Computed values

1. AuCu5 (Cmmm), (100) surface, 11.0 Å film: GGA-PBEsol electron work function 4.80 eV
2. tetragonal Hf4Se (1 0 0) (I-42d), slab thickness = 8.2 Å: GGA-PBEsol electron work function 3.33 eV
3. tetragonal MgZr2Mo (1 1 0) (P4/mmm), slab thickness = 7.2 Å: HSE electron work function 4.07 eV
4. hexagonal Y3PtAl3Si2 (10-10) (P-62m), slab thickness = 5.9 Å: r²SCAN electron work function 3.14 eV
5. orthorhombic NbMo2Pt (1 1 0) (Ama2), slab thickness = 6.1 Å: HSE electron work function 4.20 eV
6. orthorhombic Pd4Au3 (0 1 0) (Immm), slab thickness = 3.9 Å: r²SCAN electron work function 5.18 eV
7. rhombohedral CaPdCuGa (11-20) (R3m), slab thickness = 17.1 Å: GGA-PBEsol electron work function 3.94 eV
8. orthorhombic Y2InN (0 0 1) (Cmcm), slab thickness = 4.8 Å: HSE electron work function 2.87 eV